First-principles data

Zr2Ni4ZnAl in P-3m1
functional: PBEsol
atomic volume: 14.1 Å^3/atom

strontium fluorosilicate (SrSiF6) in R-3
functional: PET-MAD-S 1.6 (machine-learned potential)
remark: doubtful: it relaxed to a cell whose proportions differ from the given one's by over 8%
atomic volume: 13.7 Å^3/atom